Computed values

the 4H-Au (0001) surface (d_slab = 16.7 Å) was studied in GGA-PBEsol, where its specific surface energy equals 0.99 J m-2. In the lab, Au (fcc, Fm-3m) shows a mean surface energy of 1.4 J/m².
Within PBE+D3(BJ), a sheet of 3R-MoSSe (R3m) (3 layers) is found to have a cleavage energy E_cl of 0.63 J m-2.
Within r²SCAN, the (100) surface of orthorhombic NiGe (Pnma) (8.0 Å film) is found to have a DOS near E_F (about ±0.2 eV) of 0.549 states/eV per atom.
Within PBE+D3(BJ), a sheet of SnSSe (Cm, No. 8) (thickness 1 layer) (remark: doubtful) is found to have an E_vac − E_CBM of 5.24 eV.
Within LDA, the fcc Cu (110) surface (d_slab = 5.0 Å) is found to have a DOS near E_F (about ±0.2 eV) of 0.341 states/eV per atom.
HfTiN2 (P4/nmm, No. 129) was studied in rev-vdW-DF2 (remark: doubtful: it includes the strain energy of another functional's geometry), where its E_form equals -2.04 eV atom⁻¹.
Mg3CdZn4O8 (Pm) was studied in GGA-PBE, where its lattice constant a equals 5.317 Å, its b lattice parameter equals 6.697 Å and its c equals 5.757 Å.
Within GGA-PBE, the Ga2NP (11-20) surface (P3m1, No. 156) (d_slab = 7.1 Å) is found to have an average nearest-neighbour interatomic distance of 2.020 Å, a slab thickness between the outermost nuclei of 6.403 Å and a smallest interatomic separation of 1.873 Å.
Within LDA, a sheet of SnGeSe2 is found to have a VBM depth below vacuum of 4.93 eV.
InGaS2 (R3m) was studied in PBEsol+D3, where its electron effective mass m* equals 0.15 m_0.
Within PW91, the CrB-type ZrPt (001) surface (d_slab = 12.8 Å) is found to have a DOS near E_F (about ±0.2 eV) of 0.718 states/eV per atom.
Within GGA-PBEsol, Al4SbAs2P (P-42m, No. 111) is found to have an E_form of -0.36 eV atom⁻¹.
A sheet of 1T-HfSe2 (P-3m1, No. 164) (4-layer) was studied in rev-vdW-DF2, where its VBM depth below vacuum equals 5.67 eV.
Co3Fe2NiP4 (Pmm2, No. 25) was studied in GGA-PBE, where its mean separation ⟨d⟩ between iron and its 4 closest neighbors equals 2.183 Å.
A neutral silicon monovacancy (site 1 of 4) in GeSi4C (Imm2, No. 44) (30-site supercell, all Δμ = 0 relative to the elemental phases) was studied in GGA-PBEsol, where its formation energy equals 0.84 eV.
A neutral selenium monovacancy in TiSe (P6_3/mmc, No. 194) (Ti-rich case, periodic cell with 36 atoms) was studied in PET-MAD-S 1.6 (machine-learned potential), where its formation energy equals 1.51 eV.